{"formula": "HfTiW2Si4", "sg": "Pmm2", "xc": "r2SCAN", "E_f [eV atom⁻¹]": -0.20}